DFT results

formula & case & theory & remark & ΔE per cell for H$_2$O uptake by the bare film (ΔE < 0 is favorable) [eV] \\
\hline
a free-standing (001) film of 6 cation layers cut from polar orthorhombic (Pca21) ZrO2 & polar axis c, with 2 H2O taken up on each face and 1 × (H⁺ taken off on the positive face and H⁺ added on the negative face) per 27 Å² cell & HSE06 on r²SCAN+rVV10 geometries & not checked against measurements; rough, as the bare film leaves this phase & -4.604 \\